Simulation summary

p(2×2)-reconstructed Ge(100) slab (initially adsorbate-free, tilted dimers) with Cl added at a surface density of 6.3 nm⁻², recoil ejection of GeCl from the surface, kick along the outward normal to the group GeCl as a whole, which has 3 Ge-Ge bonds to the surface and whose Ge lies 2.03 Å below the highest atom, 1.28 nm² cell at 0 K, one trajectory after a recoil of 6.591 eV
functional: r2SCAN molecular dynamics
max. GeCl restoring force: 3.54 eV/Å
GeCl height relative to its initial position at maximum force: 0.950 Å
angle between the GeCl velocity and the surface normal at the moment of escape: 12 deg
E<sub>∥</sub> of GeCl as it clears the surface: 0.03 eV
internal (rotational + vibrational) kinetic energy of the ejected GeCl as it comes clear: 0.19 eV
kinetic energy in the slab upon escape of the GeCl species: 0.66 eV